First-principles data

amorphous InGaZnO4, Ga atom (bonded to 5 O; 2.93 Å from the defect) at interstitial H (charge -1; as H on metal; nearest metals Zn at 1.7 Å, Ga at 1.8 Å, Zn at 2.7 Å, Ga at 2.9 Å and Zn at 3.0 Å) by r2SCAN (remark: not checked against measurements; a learned potential made the glass; usually not the lowest form at this charge; without the cell's charged background, about 0.2 eV higher per unit of positive charge; with the core hole its sign may differ) -> initial-state Ga 1s binding-energy shift (relative to its element's mean in the defect-free film) 0.17 eV, initial-state Ga 1s binding-energy shift (relative to the same atom without the defect) 0.05 eV